SnTiO₄ (I4̄m2) by r2SCAN+D3(BJ)-ATM -> alloy formation enthalpy from the I41/amd parent compounds TiO₂ and SnO₂ 40.20 meV per atom
Ag3TiF7 (Cm) by PBEsol (remark: without LO-TO splitting) -> ω_max(Γ) 543 cm⁻¹